According to HSE06, Be2LiKAs2 in P-3m1, No. 164 has a theoretical band gap of 1.98 eV.

According to SCAN, PdTa in P4/nmm, No. 129 (uniaxial [100] strain of +0.8%) has a mean density of states in a window of roughly ±0.2 eV centred on E_F of 0.496 states/eV per atom, a mean carrier speed at the Fermi energy of 4.965 10⁵ m/s, a strain energy E_s of 0.311 meV/atom and an axial stress under uniaxial loading (tensile positive) of 0.696 GPa.

According to PET-OMat-S (machine-learned potential), Y2Mn2IrRuGe4 in C222 has an arithmetic mean of the Voigt and Reuss shear moduli of 57.43 GPa, a VRH Young's modulus of 149.1 GPa, a maximum phonon frequency at Γ (simulation cell) of 288.1 cm-1, a mixing energy relative to YMnRuGe2 and YMnIrGe2 in the I-4m2 structure of -3.212 meV/atom, a Poisson's ratio from the Hill-averaged bulk and shear moduli of 0.298 and a longitudinal sound velocity v_l (polycrystalline) of 4.924 km/s.

At the PET-OMat-S (machine-learned potential) level, AgZn3Ba4Ge4 in I-42m, No. 121 shows a bulk elastic modulus of 34 GPa.

At the r²SCAN level, Al5TaTi2 in Pmmm, No. 47 shows a mean density of states in a window of roughly ±0.2 eV centred on E_F of 0.379 states/eV per atom, an arithmetic mean of the Voigt and Reuss shear moduli of 90.96 GPa, a VRH Young's modulus of 221.1 GPa, a Poisson's ratio from the Hill-averaged bulk and shear moduli of 0.215, a longitudinal sound velocity v_l (polycrystalline) of 6.828 km/s and an aggregate shear-wave velocity V_S of 4.113 km/s.

At the rVV10 level, TaVCSe2 in P3m1, No. 156 ((11-20)-plane biaxial strain: +1.5%) (remark: without LO-TO splitting) shows a highest Γ-point phonon frequency of 556 cm-1.

According to HSE06, PbSnMg2PAs3 in P1, No. 1 (remark: without LO-TO splitting) has a highest Γ-point phonon frequency of 339 cm-1.

According to PET-OMAD-S (machine-learned potential), Y2TlCsSe4 in P-6m2, No. 187 (remark: without LO-TO splitting) has a highest Γ-point phonon frequency of 227 cm-1.

According to PET-OMAD-S (machine-learned potential), ScCaSe2 in P4/mmm, No. 123 has an arithmetic mean of the Voigt and Reuss shear moduli of 41.14 GPa, a VRH Young's modulus of 103.1 GPa, a single-crystal elastic constant C11 of 118.7 GPa, a single-crystal elastic constant C12 of 70.05 GPa, a single-crystal elastic constant C13 of 20.60 GPa and a single-crystal elastic constant C33 of 166.6 GPa.

At the RPA@r2SCAN level, InAg2Zr in F-43m, No. 216 shows an E_form of -0.09 eV atom⁻¹.

According to r²SCAN, NbW2Ta in C2/m, No. 12 (constrained to the TaW2Mo lattice) has a λ of 0.394 and an electron MFP at room temperature of 12.24 nm.

According to LDA, Zr2CN4 in P-3m1 has a lowest optical phonon frequency at Γ (imaginary shown as negative) of 151.2 cm-1.

At the HSE06 level, ZrTeH2 in R3m, No. 160 shows an E_form of -0.70 eV atom⁻¹.

At the GGA-PBEsol level, Al2Rh4NbTi in Pmm2, No. 25 (remark: without LO-TO splitting) shows a highest Γ-point phonon frequency of 362 cm-1.

At the r²SCAN level, InAl3P2Sb2 in Cm (+1% biaxial strain in the (001) plane) (remark: without LO-TO splitting) shows a highest Γ-point phonon frequency of 416 cm-1.

According to r2SCAN+rVV10, Rh4Cr in I4/m, No. 87 has a theoretical band gap of 0.00 eV.